Computed values

Compound; Space group; Case; Functional; Remark; Formation energy [eV per atom]
InGaSeTe; Ima2; -; PBE; doubtful: it includes the strain energy of another functional's geometry; -0.4
Sn2SeTe3; P3m1; -; optB88-vdW; doubtful: it includes the strain energy of another functional's geometry; -0.1
NiRu3Al3; Cm; -; PBE; -; -0.4
PdSe2; Pa-3; started as Pbca; rVV10; -; -0.2
Cd4CBr4; I4/mmm; -; SevenNet-l3i5 (machine-learned potential); -; -0.2
KCu4Se3; P4/mmm; -; revPBE; -; -0.3
YScAs2; P4/mmm; -; MACE-MPA-0 (machine-learned potential); -; -1.4
ScGaN2; Fd-3m; -; PBE; doubtful: it includes the strain energy of another functional's geometry; -0.9